| crystal | space group | system | functional | remark | average Fermi velocity [×10⁵ m/s] |
|---|---|---|---|---|---|
| CaAg2 | Imma, no. 74 | structure optimized with r2SCAN, axes chosen so that c > b > a | r²SCAN + spin-orbit coupling | - | 8.50 |
| Y5Ge3 | P63/mcm, no. 193 | geometry optimized at the r²SCAN level | LAK | - | 2.43 |
| rock-salt YSb | Fm-3m, no. 225 | geometry optimized at the r²SCAN level | r²SCAN + spin-orbit coupling | without dispersion, so weakly bound layers or chains may lie too far apart | 7.05 |
| BaNi2Al9 | P6/mmm, no. 191 | geometry optimized at the r²SCAN level | GGA-PBEsol | - | 6.08 |